Calculated properties

Within HSE06 hybrid DFT, KTe3Tl [Imm2] is found to have a calculated band gap of 1.08 eV.

Within HSE06 hybrid DFT, α-Na2O4U is found to have a calculated band gap of 3.84 eV.

Mg2Rh [I4/mmm] was studied in r2SCAN meta-GGA, where its total magnetic moment per atom equals 0.00 Bohr magnetons per atom.

BaBiNa [P-62m] (temperature: 300) was studied in Boltzmann equation in PET-MAD, on a structure that the potential relaxed and DFT didn't, where its MLIP-BTE ⟨κ_lat⟩ at room temperature equals 1.61 W/(m·K), its maximum directional lattice thermal conductivity κ_lat at room temperature (BTE with MLIP force constants) equals 2.04 W/(m·K), its lowest directional lattice thermal conductivity at room temperature from the Boltzmann transport equation with a machine-learning interatomic potential equals 1.39 W/(m·K), its lattice thermal conductivity anisotropy ratio κ_max/κ_min at room temperature (BTE, machine-learned potential) equals 1.47, its average lattice thermal conductivity without isotope scattering at room temperature from the Boltzmann transport equation with a machine-learned interatomic potential equals 1.61 W/(m·K) and its average fractional linewidth Γ/ω at room temperature from the phonon BTE with an ML potential equals 1.7 %.

CsLuI3 [P63/mmc] was studied in r²SCAN+rVV10, where its lowest of the three principal plasma energies equals 1.22 eV, its solar-weighted absorptance of a planar surface equals 80 %, its localized surface plasmon resonance quality factor −ε1/ε2 at 633 nm equals 0.00 and its reflectance R at λ = 633 nm equals 7 %.

Within r2SCAN meta-GGA, Ga3Mg5 [I4/mcm] is found to have a solar-weighted absorptance of a planar surface of 21 %, a localized surface plasmon resonance quality factor −ε1/ε2 at 633 nm of 1.26, a reflectance R at λ = 633 nm of 79 %, a light transmittance τv of a layer of thickness 10 nm under daylight illumination of 18 %, a reflectivity difference ΔR between polarisations at λ = 633 nm of 2 points and a ratio of the second-largest to the largest principal plasma energy of 0.99.

Within rev-vdW-DF2, In3PS3Sn [P3m1] is found to have a formation energy of -0.41 eV/atom.

NNaSn [P6_3mc] was studied in an optimally tuned hybrid (PBE-based, with a spin-orbit correction), where its calculated lowest direct band gap minus fundamental band gap from the optimally tuned hybrid equals 0.29 eV.

MoO12Rb6W2 [C2/m] was studied in r2SCAN meta-GGA, where its low-frequency dielectric constant equals 6.3.

Cu3SeTaTe3 [R3m] was studied in r2SCAN meta-GGA, where its density equals 6.76 g cm⁻³, its E_compound − E_competing phases equals 2 meV/atom and its cohesive energy equals 4.01 eV/atom.

Within r²SCAN+rVV10, IrSnZr [P-62m] is found to have a density of 11.66 g cm⁻³, an E_compound − E_competing phases of 19 meV/atom, a cohesive energy of 6.51 eV/atom and an electronic density of states at the Fermi level N(EF) of 0.15 per eV per atom.

CaGe3HCl5 [P3m1] was studied in r2SCAN meta-GGA, where its effective mass of electrons equals 0.11 m₀.

Ga2N4Sr3 [Pnna] was studied in r2SCAN meta-GGA (remark: without LO-TO splitting), where its highest phonon wavenumber at q = 0 (without LO–TO splitting) equals 641 cm-1.

Within Boltzmann equation in PET-MAD, on a structure that the potential relaxed and DFT didn't, anticotunnite Cs2Se (temperature: 300) is found to have a MLIP-BTE ⟨κ_lat⟩ at room temperature of 0.38 W/(m·K), a maximum directional lattice thermal conductivity κ_lat at room temperature (BTE with MLIP force constants) of 0.43 W/(m·K), a lowest directional lattice thermal conductivity at room temperature from the Boltzmann transport equation with a machine-learning interatomic potential of 0.34 W/(m·K), a lattice thermal conductivity anisotropy ratio κ_max/κ_min at room temperature (BTE, machine-learned potential) of 1.25, an average lattice thermal conductivity without isotope scattering at room temperature from the Boltzmann transport equation with a machine-learned interatomic potential of 0.38 W/(m·K) and an average fractional linewidth Γ/ω at room temperature from the phonon BTE with an ML potential of 7.5 %.

H3RuZr [Pm-3m] was studied in r2SCAN meta-GGA (remark: the magnetic order is undecided), where its total magnetic moment per atom equals 0.00 Bohr magnetons per atom.

Within r²SCAN+rVV10, As4K7Ta [Pmn2_1] (remark: without LO-TO splitting) is found to have a highest phonon wavenumber at q = 0 (without LO–TO splitting) of 244 cm-1.